At the DFT-LDA level, hexagonal CsRbMg2Cl6 (space group P-6m2) shows a formation energy from the elements of -2.13 eV per atom.
At the AM05 level, hcp Sn shows a N(E) within ~0.2 eV of E_F of 0.522 states/eV per atom and a Fermi velocity averaged over the Fermi surface of 12.16 10⁵ m/s.
According to DFT-LDA, hexagonal SrVS3 (space group P63/mmc) (at the lattice parameters of BaVS3) has a net magnetization of 0.15 μB/atom.
At the GGA-PBEsol level, a sheet of WTe2 (+3% uniaxial strain along a shortest lattice vector, other dimensions held) shows an E_vac − E_VBM of 4.81 eV.